{"formula": "Cu₃Mo₂O₉", "sg": "P1̄", "xc": "hybrid DFT (HSE06)", "calculated band gap E_g [eV]": 3.58}
{"formula": "Y₃HfRh₄", "sg": "P4/mmm", "xc": "DFT (r2SCAN)", "calculated band gap E_g [eV]": 0.00}